Calculated properties

Crystal; Space group; Case; Method; Remark; Result
MgAuAgIn; F4̄3m; -; MACE-MPA-0 (machine-learned potential); -; volume per atom 19 Å³/atom
Zn₄SSe₂Te; I4̄2m; under uniaxial strain of -2% in the [001] direction; DFT (r2SCAN); -; "frequency of the lowest Γ-point optical mode (negative values denote imaginary frequencies) 70.56 1/cm; direction-averaged optical dielectric constant 6.590; static refractive index n(0) averaged over directions 2.567"
ZrNb3N4; I4/mmm; -; DFT (r2SCAN); -; near-Fermi-level density of states (DOS, window half-width ≈ 0.2 eV) 0.455 states/eV per atom
Rb₃Cr₃Se₂S₄; P1; -; revTPSS; -; net magnetic moment μ 0.8 μ_B/atom
MgTlO6Br; P312; -; DFT (PBEsol); -; volume per atom 12 Å³/atom
Zr2PdN; P63/mmc; -; mBEEF; -; volume per atom 16 Å³/atom
CuGaCl₄; I4̄; -; MACE-MPA-0 (machine-learned potential); -; incompressibility 7 GPa
Y2NiGe; Amm2; -; DFT (r2SCAN); -; "near-Fermi-level density of states (DOS, window half-width ≈ 0.2 eV) 0.631 states/eV per atom; mean Fermi velocity ⟨vF⟩ 2.860 10⁵ m/s"
BaLaCu₂As₂; P3̄m1; -; DFT (LDA); -; near-Fermi-level density of states (DOS, window half-width ≈ 0.2 eV) 0.607 states/eV per atom
LaTi2AlC; P4/mmm; -; SCAN+rVV10; -; volume per atom 19 Å³/atom
Ag₂ZnCl₄; I4̄2m; -; EV93; -; calculated Eg (direct) 2.940 eV
BeZnSe₂; P4̄m2; -; DFT (r2SCAN); without LO-TO splitting; highest Γ-point phonon frequency 513 1/cm
Ti3PtB4; Pmmm; -; optPBE-vdW; -; near-Fermi-level density of states (DOS, window half-width ≈ 0.2 eV) 0.347 states/eV per atom
Nb₃Si₂; P4/mbm; -; hybrid DFT (HSE06); -; near-Fermi-level density of states (DOS, window half-width ≈ 0.4 eV) 0.438 states/eV per atom
AcScTeO₆; P312; under uniaxial strain of +2% in the [0001] direction; DFT (LDA); -; calculated Eg (direct) 3.004 eV
Pb2ZnS3; Immm; on the lattice of Pb2CdS3; hybrid DFT (HSE06); -; calculated VBM–CBM gap 0.8 eV
CuCrSe2; R3m; -; v2-sregTM; -; highest spin magnetic moment among all atomic sites 2.991 Bohr magnetons
NaIrSe₂; R3̄m; -; DFT (r2SCAN); -; volume per atom 20 Å³/atom
tetragonal silver tetraiodocadmate; I4̄2m; (100) biaxial strain, ε = -1.2%; DFT (PBEsol); -; static dielectric constant κ 7
TaZrVN3; P-6; on the lattice of TaNbVN3; DFT (r2SCAN); -; (ρλ)_c 13.07 10⁻¹⁶ Ω m²
Ru₆GeSi₂; P6̄; -; DFT (PBEsol); -; incompressibility 258 GPa
In2Ga3BP6; Pmm2; -; GFN1-xTB (tight binding); without LO-TO splitting; highest Γ-point phonon frequency 565 1/cm
In₂Ga₄PSb₅; P3m1; -; HISS; -; average electron effective mass 0.11 m₀
TiCrSe₂; P3̄1m; -; PBEsol+DMFT; -; "largest lasting magnetic moment of any d shell in the paramagnetic regime 3.777 Bohr magnetons; largest instantaneous d-shell magnetic moment 3.963 Bohr magnetons"